Calculated properties

compound	symmetry	case	functional	remark	result
monoclinic zirconia	No. 14	fluorine-yttrium pair (F_i–Y_Zr), charge -2, atom: F with 2 Zr at 2.22 to 2.28 Å, 7 O at 2.35 to 2.78 Å and 1 Y at 2.43 Å, part of the defect	HSE06 ΔSCF on r²SCAN geometries	such values missed their lab check, which had only other elements	core-level F 1s binding-energy shift (relative to F on O's site at charge +1) -2.11 eV
pristine monoclinic HfO2(-111)	-	F atom (bonded to C, and to Hf of the surface) of intact adsorbed hexafluorobutadiene, coverage 0.76 per nm²	HSE06 ΔSCF on r²SCAN+rVV10 geometries	not checked against measurements; at best metastable, as a reacted form is lower	core-level F 1s binding-energy shift (relative to F bonded to C in gaseous C4F6, 1.31 Å from its heavy neighbour) -3.19 eV